ZrTeSe2 [P2_1/m, #11] by r2SCAN+rVV10 => density 5.16 g/cm^3, E_compound − E_competing phases 102 meV per atom, E_coh per atom 4.55 eV per atom
PbCa3Te4 [Pm-3m, #221] by r2SCAN+rVV10 => density 5.31 g/cm^3, E_compound − E_competing phases 6 meV per atom, E_coh per atom 4.03 eV per atom
half-Heusler IrZrAs by r2SCAN meta-GGA => density 10.37 g/cm^3, E_compound − E_competing phases -44 meV per atom, E_coh per atom 6.29 eV per atom
HgIn4Te3 [P2/c] by r2SCAN+rVV10 => density 7.40 g/cm^3, E_compound − E_competing phases 42 meV per atom, E_coh per atom 2.65 eV per atom, DOS at the Fermi level 0.31 per eV per atom
MoTbN3 [I4_1, #80] by r2SCAN meta-GGA => density 7.30 g/cm^3, E_compound − E_competing phases 36 meV per atom
BSb3N [P321] by r2SCAN meta-GGA => density 5.60 g/cm^3, E_compound − E_competing phases 36 meV per atom, E_coh per atom 4.24 eV per atom, DOS at the Fermi level 0.28 per eV per atom
NbMoCH [I-4m2, #119] by r2SCAN meta-GGA => density 8.29 g/cm^3, E_coh per atom 5.80 eV per atom, DOS at the Fermi level 0.336 per eV per atom
Ga5KTe8 [P2, #3] by r2SCAN meta-GGA => density 4.90 g/cm^3, E_compound − E_competing phases 25 meV per atom, E_coh per atom 2.88 eV per atom
Ti3B2S2 [P-6m2, #187] by r2SCAN meta-GGA => density 4.55 g/cm^3, E_compound − E_competing phases 31 meV per atom, E_coh per atom 5.99 eV per atom, DOS at the Fermi level 0.16 per eV per atom
Y3N2 [Pnma, #62] by r2SCAN meta-GGA => density 5.35 g/cm^3, E_compound − E_competing phases 42 meV per atom, E_coh per atom 5.91 eV per atom, DOS at the Fermi level 0.32 per eV per atom
Rh2Al4O9 [P-3c1, #165] by r2SCAN meta-GGA => density 5.50 g/cm^3, E_compound − E_competing phases 65 meV per atom, E_coh per atom 5.84 eV per atom
Zr2Te [Pnma, #62] by r2SCAN meta-GGA => density 7.45 g/cm^3, E_compound − E_competing phases 1 meV per atom, E_coh per atom 5.29 eV per atom, DOS at the Fermi level 0.63 per eV per atom
IrMo3 [Pm-3n, #223] by DFT (PBEsol) => density 13.23 g/cm^3, E_compound − E_competing phases 71 meV per atom, DOS at the Fermi level 1.22 per eV per atom
Os2PrSi2 [I4/mmm, #139] by r2SCAN meta-GGA => density 10.92 g/cm^3, E_compound − E_competing phases -94 meV per atom, DOS at the Fermi level 0.46 per eV per atom
VNaS2 [C2/m, #12] by r2SCAN meta-GGA => density 3.17 g/cm^3, E_compound − E_competing phases -47 meV per atom, E_coh per atom 4.24 eV per atom, DOS at the Fermi level 0.15 per eV per atom
SnZrGe2Se6 [P312, #149] by r2SCAN+rVV10 => density 5.15 g/cm^3, E_compound − E_competing phases 41 meV per atom, E_coh per atom 4.04 eV per atom